DFT results

PET-MAD-S 1.6 (machine-learned potential) run on SnPbGe5Se5Te2 (Imm2, No. 44) finished: average volume per atom = 27 A^3/atom
DFT-HSE06 run on Cs5Nb2S4Cl9 (Immm, No. 71), substitutional Te impurity at the Cl site (site 2 of 3), 1 in 18 (remark: doubtful: a label or description may not fit the structure that was computed) finished: mean nearest-neighbor distance d_NN of the dopant site = 2.873 angstrom
DFT-HSE06 run on Au5Ag(10-10) surface (P-62m, No. 189), 12.9 Å film (remark: doubtful: it includes the strain energy of another functional's geometry) finished: E_surf = 1.0 J/m2
AM05 run on Ba2Hf3O8 (C2/m) (remark: doubtful: it includes the strain energy of another functional's geometry) finished: formation energy per atom = -3.4 eV per atom
DFT-HSE06 run on RaZnPF(1 0 0) surface (P4/nmm, No. 129), 8.3 Å film finished: E_surf = 0.6 J/m2
DFT-r2SCAN run on ScIn3AlN5(1 0 0) surface (Imm2, No. 44), 5.1 Å film (remark: doubtful: the gap is so narrow that the bands may be crossed or inverted) finished: calculated E_g = 0.0 eV
sX-LDA run on Cs5Na3Te8 (Cm, No. 8) (remark: doubtful: the cells may differ in a second way, such as a distortion that only some of them made, so their differences needn't come from the stated change) finished: calculated E_g = 1.2 eV
DFT-r2SCAN run on SrNiGe2 (Cmmm) finished: formation energy per atom = -0.5 eV per atom